compound, symmetry, case, theory, ionisation energy [eV], measured
4H-ZnS, P63mc, "(11-20) surface, 3.8 Å film", PBEsol, 6.2, ZnS (phase not stated): ionisation energy = 7.5 eV
ordered Ga0.5Al0.5N, Pmc21, "(0 1 0) surface, 11.0-Å-thick slab", HSE06@PBE, 6.6, -
ordered InP0.5As0.5, R3m, "(11-20) surface, 8.6-Å-thick slab", PBE, 5.1, -
LiNbO3-type lithium tantalate, -, "(11-20) surface, 5.2-Å-thick slab", r2SCAN+D3(BJ)-ATM, 6.6, -